Task: estimate the PBE result for cubic perovskite BaTiO$_{3}$ (-1% biaxial strain in the (001) plane).
Answer: energy relative to the unstrained structure 2.769 meV atom⁻¹ and mean biaxial stress (tension positive) -3.240 GPa

Task: estimate the PET-OMAD-S (machine-learned potential) result for Sr$_{3}$Ru$_{2}$O$_{5}$Br$_{2}$ (I4/mmm) (+3% biaxial strain in the (001) plane).
Answer: energy relative to the unstrained structure 7.592 meV atom⁻¹ and mean biaxial stress (tension positive) 2.746 GPa

Task: estimate the PBE result for Au$_{2}$ClBr (I4$_{1}$md) (-1.2% biaxial strain in the (001) plane).
Answer: energy relative to the unstrained structure 0.494 meV atom⁻¹ and mean biaxial stress (tension positive) -0.180 GPa

Task: estimate the rigid-ion Morse (force field) result for ZnAl$_{2}$O$_{4}$ spinel (Fd$\bar{3}$m) (+3% biaxial strain in the (001) plane).
Answer: energy relative to the unstrained structure 10.93 meV atom⁻¹ and mean biaxial stress (tension positive) 6.056 GPa

Task: estimate the SevenNet-l3i5 (machine-learned potential) result for monoclinic InGaAl2O6 (Cm, #8) (-3% biaxial strain in the (100) plane).
Answer: energy relative to the unstrained structure 17.14 meV atom⁻¹ and mean biaxial stress (tension positive) -8.371 GPa

Task: estimate the PET-OMat-S (machine-learned potential) result for InGaScAlO$_{6}$ (Cm) (+1.5% uniaxial strain along [010]).
Answer: energy relative to the unstrained structure 1.944 meV atom⁻¹ and axial stress under uniaxial loading (tensile positive) 3.453 GPa

Task: estimate the Stillinger-Weber (force field) result for zinc blende CdTe (+1% uniaxial strain along [001]).
Answer: energy relative to the unstrained structure 0.346 meV atom⁻¹ and axial stress under uniaxial loading (tensile positive) 0.324 GPa

Task: estimate the LDA result for wurtzite CdS (P6$_{3}$mc) (+2.4% biaxial strain in the (0001) plane).
Answer: energy relative to the unstrained structure 8.499 meV atom⁻¹ and mean biaxial stress (tension positive) 2.403 GPa